compound  symmetry  case  functional  remark  result
Cd3 Mg3 Se2 Te4  P3m1  vanadium replacing Cd (site 1 of 3), substituted fraction x = 1/9  DFT (PBEsol)  -  total spin magnetic moment of the cell 3 μ_B; highest spin moment of any atom 2.402 μ_B
Al4 As1 Ga2 Sb5  C2  neutral Va$_{Sb}$ center (site 1 of 5), 36-atom simulation cell  DFT-LDA  doubtful  total spin magnetic moment of the cell 0.500 μ_B; highest spin moment of any atom 0.107 μ_B
O5 Sc2 V1  I-4  Al$_{V}$ center (4-fold site), substituted fraction x = 1/5  r2SCAN meta-GGA  -  total spin magnetic moment of the cell 3 μ_B; highest spin moment of any atom 0.637 μ_B
Nb2 O5  C2/m  Co$_{Nb}$ center, 12.5% Co substitution  vdW-DF-cx  -  total spin magnetic moment of the cell 4 μ_B; highest spin moment of any atom 2.238 μ_B
HfMoFe4  F-43m  Sc substituting for Hf, 1 in 4  DFT (PBEsol)  doubtful  total spin magnetic moment of the cell 16.42 μ_B
MnCr2GeS6  R3  neutral H interstitial, 30-atom cell  r2SCAN+rVV10  -  total spin magnetic moment of the cell 32 μ_B; highest spin moment of any atom 4.301 μ_B
ZnGeO3  Pnma  Cu substituting for Ge, 1 in 8  DFT (PBEsol)  -  total spin magnetic moment of the cell 1 μ_B; highest spin moment of any atom 0.417 μ_B
Cl4 O1 Re1  I4  neutral Va$_{Cl}$ center, 30-atom simulation cell  rVV10  -  total spin magnetic moment of the cell 6 μ_B; highest spin moment of any atom 0.622 μ_B